Calculated properties

Within r²SCAN (on a learned potential's structure, coarse mesh), a Σ9(114) boundary in tungsten with oxygen occupying interstice 1 in a simulation cell 2 times the base size is found to have a segregation energy per defect of -2.57 eV and a boundary energy of 1.73 J/m².